Simulation summary

| formula | space group | functional | remark | result |
|---|---|---|---|---|
| K2NaInI4 | #10 | r2SCAN | - | static k value 9.1 |
| AuBiOS | #67 | HSE06 | doubtful | calculated minimum direct band gap 0.756 eV |
| AlB2PAs2 | #44 | PET-MAD-S 1.6 (machine-learned potential) | - | Debye temperature from elastic constants 580.5 K |
| ZnIn3AsTe4 | P1 | PBEsol+D3 | - | atomic volume 31.0 Å³/atom |